Simulation summary

Q: What does DFT (r2SCAN) give for a Ga atom (bonded to 5 O at 1.85 to 2.05 Å) in amorphous InGaZnO4 of low density (5.53 g/cm³) (defect-free, quenched sample 1) (remark: such values missed their lab check; a learned potential made the glass)?
A: The quadrupole coupling C_Q of ⁷¹Ga is -18.6 MHz and the field-gradient asymmetry η is 0.65.